* a-InGaZnO4, Zn atom (bonded to 4 O; 3.78 Å from the defect) at an O vacancy (charge 0; the missing O was bonded to 2 In, 1 Ga and 1 Zn; nearest metals In at 1.9 Å, Zn at 2.0 Å, Ga at 2.0 Å, In at 2.1 Å and Zn at 3.3 Å): LAK on r2SCAN geometries (remark: such values missed their lab check; a learned potential made the glass) quadrupole coupling C_Q of ⁶⁷Zn 30.3 MHz